| Crystal | System | Theory | Remark | Conduction band minimum below the vacuum level [eV] |
|---|---|---|---|---|
| BiSbTe3 | two-dimensional crystal | PBE+D3 | - | 4.4 |
| CdI2 (cadmium diiodide) | two-dimensional crystal | HSE06@PBE | - | 3.5 |
| ZnBi2Te4 | two-dimensional crystal | PBE | - | 4.5 |
| As2S3 (arsenious sulfide) | two-dimensional crystal, uniaxial strain of +1% in the sheet plane, transverse to the shortest primitive vector | PBEsol | - | 3.9 |
| Hf2ZrSnS8 | two-dimensional crystal, same cell size and shape as Hf2TiSnS8 | PBEsol | - | 5.6 |
| Mo2SSe3 | sheet, -1.5% biaxial strain in its plane | PBE | doubtful | 4.0 |
| Zr3SeS5 | sheet | PBEsol | - | 5.3 |
| NiBr2 (nickelous bromide) | two-dimensional crystal | HSE06 | - | 4.0 |
| Mo2S3Se | two-dimensional crystal, +1% equibiaxial in-plane strain | PBE | doubtful | 4.5 |
| PbS | sheet, on the lattice of PbSe | r²SCAN | - | 2.9 |
| Mo3WS4Se4 | sheet | MS2 | doubtful | 3.6 |
| BiSb5Te9 | two-dimensional crystal, uniaxial strain of +1% parallel to the shortest primitive vector | HSE06@PBE | - | 4.3 |
| CrSBr | sheet, +2.4% uniaxial strain in its plane, at right angles to a shortest lattice vector | WC | - | 5.6 |
| HAlO2 | two-dimensional crystal, uniaxial strain of -1.2% in the sheet plane, transverse to the shortest primitive vector | PBEsol | - | 1.4 |
| SnBiSbSe4 | two-dimensional crystal | PBEsol | doubtful | 5.0 |
| SnPtSe4 | sheet, on the lattice of SnPtS4 | HSE06 | - | 4.5 |
| ZrPtS2Se2 | sheet, +0.75% uniaxial strain in its plane, at right angles to a shortest lattice vector | PBE | doubtful | 4.8 |
| GeSe (germanium(II) selenide) | two-dimensional crystal | PBEsol | - | 3.4 |
| WS2 (tungsten(IV) sulfide) | two-dimensional crystal, +1% equibiaxial in-plane strain | PBEsol | - | 4.0 |
| BiSbSe3 | two-dimensional crystal | PBEsol | - | 5.0 |
| AsP | two-dimensional crystal | PBEsol | - | 4.0 |
| MoS2 | sheet, +0.8% uniaxial strain in its plane, at right angles to a shortest lattice vector | PBEsol | - | 4.2 |
| In2GaTe3 | two-dimensional crystal | HSE06@PBE | - | 3.5 |
| GaSe (gallium monoselenide) | two-dimensional crystal, +0.8% equibiaxial in-plane strain | PBE | - | 4.1 |